compound; case; theory; remark; result
Ga vacancy near the interface of Al2O3 on GaN(0001); in GaN, 4.2 Å from interface 2 (GaN (000-1), N face, against Al2O3), 4 N neighbours; r²SCAN; "one site in one model; a broken-symmetry spin state; the same calculation in HSE06 missed its lab check"; U_eff = E(q+1) + E(q−1) − 2E(q) at q = 0 0.91 eV
amorphous indium gallium zinc oxide (In:Ga:Zn = 1:3:6 in atomic ratio) with interstitial oxygen; at a site where it rests at charge 0 as a peroxide ion, with O bonded to Ga at 1.94 Å, Ga at 1.97 Å, Zn at 2.35 Å, and O bonded to Zn at 2.06 Å, Zn at 2.32 Å, Zn at 2.49 Å; DD-PBE0; "a learned potential made the glass; not checked against measurements, and a related check on crystals missed; a single hole may be bound too weakly; one site in one model; a lower form of another sort isn't counted"; effective electron–electron correlation energy U -0.85 eV
an interstitial O2 molecule in amorphous InGaZnO4; at a site beside a void where it rests at charge 0 as a triplet O2 molecule, with O bonded to no metal, and O bonded to no metal; r²SCAN; "a learned potential made the glass; not checked against measurements, and a related check on crystals missed; one site in one model; includes a lasting rearrangement of the glass"; effective electron–electron correlation energy U 0.65 eV
vacant O site near the boundary between non-crystalline Al2O3 and non-crystalline SiO2; distance to interface 1 = 3.1 Å, in a-SiO2, Si coordination number 2; HSE; "one site in one model; includes a wider rearrangement of the stack; this method missed its lab check"; U_eff = E(q+1) + E(q−1) − 2E(q) at q = +1 -1.47 eV
a Si vacancy near the interface of HfO2 on Si(001); 0.3 Å into the Si from interface 1, the upper (001) face of Si against HfO2, at a site bonded to 2 O + 2 Si; HISS; "one site in one model; includes a wider rearrangement of the stack; not converged with the cell's size; the same calculation in HSE06 missed its lab check"; "U_eff = E(q+1) + E(q−1) − 2E(q) at q = -1 -0.47 eV; U_eff = E(q+1) + E(q−1) − 2E(q) at q = -2 0.56 eV"
O2 as a molecular interstitial in an amorphous oxide with cation composition Ga:Zn = 1:2; at the edge of a void, where it stays an S = 1 O2 molecule at net charge 0, one O with no metal neighbor and the other attached to Zn at 2.48 Å; DD-PBE0; "a learned potential made the glass; not checked against measurements, and a related check on crystals missed; one site in one model; includes a lasting rearrangement of the glass"; effective electron–electron correlation energy U 0.03 eV
N vacancy near the Si3N4/polar-Al0.25Ga0.75N interfaces; a-Si3N4/Al0.25Ga0.75N(000-1) N-face, interface 2, 5.3 Å into the a-Si3N4, site bonded to 3 Si; HISS; "one site in one model; includes a wider rearrangement of the stack; a lower state of another sort isn't counted; the same calculation in HSE06 missed its lab check"; "U_eff = E(q+1) + E(q−1) − 2E(q) at q = +1 3.10 eV; U_eff = E(q+1) + E(q−1) − 2E(q) at q = 0 -2.00 eV"
defect of charge +2 consisting of holes self-trapped as a peroxide in non-crystalline In2O3; localized within a few Å of an O site at the valence band maximum, originally coordinated by three In at 2.03, 2.07 and 2.07 Å; HSE; "a learned potential made the glass; not checked against measurements, and a related check on crystals missed; a single hole may be bound too weakly; one site in one model"; effective electron–electron correlation energy U -0.90 eV